Simulation summary

Ra2IrNiO6 [Fm-3m], neutral O vacancy, 30-atom cell, from the pure elements
functional: HSE06 hybrid DFT
remark: doubtful: it includes the strain energy of another functional's geometry
formation energy: 2.86 eV

TaSn3S6Se2, neutral v_S center (site 6 of 6) in a sheet, 36-atom cell, from the pure elements
functional: r2SCAN meta-GGA
formation energy: 2.11 eV

Ti3TaNb2Ru6 [P-3m1, trigonal], neutral v_Ti center (site 2 of 2), 36-atom cell, from the pure elements
functional: r2SCAN meta-GGA
formation energy: 1.79 eV

BeAcGeH [P3m1, trigonal], neutral v_Ge center, 36-atom cell, from the pure elements
functional: GGA-PBEsol
formation energy: 3.55 eV

Sr3Pt4Al4 [I-42m, tetragonal], neutral Pt_i center, 33-atom cell, from the pure elements
functional: HSE06 hybrid DFT
remark: doubtful: it includes the strain energy of another functional's geometry
formation energy: 0.37 eV

CaTl2Br4 [P-1, triclinic], neutral v_Tl center, 35-atom cell, from the pure elements
functional: HSE06 hybrid DFT
remark: doubtful: it includes the strain energy of another functional's geometry
formation energy: 2.70 eV

Ca4In3 [R-3, rhombohedral], neutral v_Ca center (next to 8 Ca and 6 In), 28-atom cell, In-rich
functional: GGA-PBEsol
formation energy: -0.36 eV

Tl2MnSiSe4 [I-42m, tetragonal], neutral v_Si center, 32-atom cell, from the pure elements
functional: r2SCAN meta-GGA
remark: not the ground state
formation energy: 4.13 eV